Al1 As4 Ga1 Si1 Zn1 (I-4, tetragonal) was studied in rVV10, where its orientationally averaged effective hole mass (harmonic average) equals 0.114 m_0, its Voigt–Reuss–Hill shear modulus equals 39.99 GPa, its Hill-averaged Young's modulus equals 99.10 GPa, its frequency of the highest optical mode at Γ in the computed cell equals 362.6 cm⁻¹, its E_mix (ref. ZnGa2SiAs4 and ZnAl2SiAs4, both I-42m) equals 1.076 meV/atom and its Poisson's ratio (Hill) equals 0.239.